full-Heusler Fe2TaAl (Fm-3m), interstitial C by DFT-r2SCAN → ΔV_rel(C_i) 10.9 Å3, difference in total cell magnetic moment (with minus without one interstitial C atom) 2 μB